Computed values

Q: What does RPBE give for Sc at the Σ9 (221)[1-10] symmetric tilt grain boundary in bcc Mo (one solute atom per 0.89 nm²) (remark: the same calculation in r2SCAN missed its lab check)?
A: The E<sub>seg</sub>,min (from a bulk Mo substitutional site, negative if bound) is -1.25 eV.